{"compound": "ZrTi3Se8", "space_group": "R-3m", "method": "r2SCAN+D3(BJ)", "lattice constant a [Å]": 7.205, "lattice constant c [Å]": 18.78, "density [g/cm³]": 5.113, "mean distance to the nearest neighbour [Å]": 2.569, "mean spacing of the layers [Å]": 6.260}
{"compound": "Ag2CdSnS3Se", "space_group": "Cm", "method": "GGA-PBEsol", "reflectance at 589 nm [%]": 24.81, "refractive index at 589 nm": 2.738, "extinction coefficient at 589 nm": 0.771, "refractive index at 193 nm": 2.127, "extinction coefficient at 193 nm": 1.817}
{"compound": "(100)-oriented MgLaAgSi₂ surface", "space_group": "I-4m2, No. 119", "system": "film thickness 8.5 Å", "method": "PET-OMAD-S (machine-learned potential)", "surface energy [J/m²]": 1.1}
{"compound": "K3AuSn4", "space_group": "Pmmn", "system": "Sb substituting for Sn (site 2 of 2), 1 in 16", "method": "MS1", "remark": "doubtful: it includes the strain energy of another functional's geometry", "substitution energy [eV]": 0.0}
{"compound": "(100)-oriented CaFeO₂Cl surface", "space_group": "C2/m, No. 12", "system": "film thickness 9.4 Å", "method": "HSE03", "remark": "not the ground state; doubtful: this k-mesh is coarse for a metal", "electron affinity [eV]": 4.8}
{"compound": "(010)-oriented FeNi₅ surface", "space_group": "Cmmm, No. 65", "system": "film thickness 20.8 Å", "method": "GGA-PBEsol", "net magnetic moment [μB per atom]": 1.0}
{"compound": "In₂AlAs₃", "space_group": "C2, No. 5", "method": "SOGGA", "theoretical band gap [eV]": 0.3}
{"compound": "Y₈C₃Se₄O", "space_group": "R-3m, No. 166", "method": "r²SCAN", "lattice constant a [Å]": 7.481, "lattice constant c [Å]": 19.54}
{"compound": "CoPtCu", "space_group": "I4mm, No. 107", "method": "GGA-PBEsol", "volume [Å³ per atom]": 12}
{"compound": "FrGaS2", "space_group": "C2/c", "method": "TASK", "hole mass (harmonic mean over directions) [m_e]": 2.851}
{"compound": "(001)-oriented iron metagermanate clinopyroxene surface", "system": "film thickness 5.0 Å", "method": "HSE06", "theoretical band gap [eV]": 2.4}
{"compound": "MgScPdNi", "space_group": "F-43m, No. 216", "system": "neutral Pd on the Ni site, 32-atom cell, μi = μi(pure element)", "method": "AM05", "remark": "doubtful: it includes the strain energy of another functional's geometry", "formation energy [eV]": -1.1}
{"compound": "BaSrPt₂Ga₂", "space_group": "P-3m1, No. 164", "method": "r²SCAN", "density of states within about 0.4 eV of the Fermi level [states/eV per atom]": 0.630}
{"compound": "(10-11)-oriented Ta₂Nb₂C₃ surface", "space_group": "R-3m, No. 166", "system": "film thickness 10.7 Å", "method": "HSE06", "remark": "doubtful: the cells may differ in a second way, such as a distortion that only some of them made, so their differences needn't come from the stated change", "work function [eV]": 4.5}
{"compound": "Cs2TeOF4", "space_group": "Cmcm", "system": "Bi substituting for Te, 1 in 4", "method": "r²SCAN", "lattice constant a [Å]": 6.737, "lattice constant b [Å]": 14.48, "lattice constant c [Å]": 7.221, "mean distance from the doped site to its nearest neighbour [Å]": 2.135, "change in volume per atom [%]": 0.575}
{"compound": "Ca3Hf2TiIr3Ga3", "space_group": "Imm2", "method": "HSE06", "mean distance from Hf to its 8 nearest neighbours [Å]": 2.855}
{"compound": "ordered SnSe₀.₂₅Te₀.₇₅", "space_group": "P2/c, No. 13", "system": "As substitutional on Se, 1/4 substitution", "method": "HSE06", "theoretical gap between filled and empty levels [eV]": 0.000}
{"compound": "TaPt₂S₂Se₄", "space_group": "Cm, No. 8", "system": "2D form, layer count 2", "method": "r2SCAN+rVV10", "density of states within about 0.2 eV of the Fermi level [states/eV per atom]": 0.430}
{"compound": "ZnGaAlO4", "space_group": "Imma", "method": "GGA-PBEsol", "mean electronic relative permittivity": 3.810, "long-wavelength refractive index (mean over directions)": 1.952}
{"compound": "Co₈Ge", "space_group": "I4/mmm, No. 139", "method": "PBEsol+DMFT", "largest lasting moment of a d shell in the paramagnet [μB]": 0.753, "largest instantaneous moment of a d shell [μB]": 1.593}
{"compound": "Sr₂FeAuO₆", "space_group": "R-3, No. 148", "method": "MACE-MPA-0 (machine-learned potential)", "remark": "not the ground state", "volume [Å³ per atom]": 13}
{"compound": "Fe₅B₂Si", "space_group": "Fmmm, No. 69", "system": "Pb substitutional on Fe (4-fold site), 1/20 substitution", "method": "optB88-vdW", "density of states within about 0.4 eV of the Fermi level [states/eV per atom]": 0.896, "spin polarisation near the Fermi level [%]": -39.22, "net spin moment of the cell [μB]": 29.3, "largest spin moment on one atom [μB]": 2.053}
{"compound": "Ba₂SrAlO", "space_group": "P4/mmm, No. 123", "method": "GGA-PBEsol", "bulk modulus [GPa]": 38}
{"compound": "(010)-oriented MgCoGa₂ surface", "space_group": "P2₁/c, No. 14", "system": "film thickness 3.6 Å", "method": "HSE06", "remark": "doubtful: it includes the strain energy of another functional's geometry", "surface energy [J/m²]": 1.2}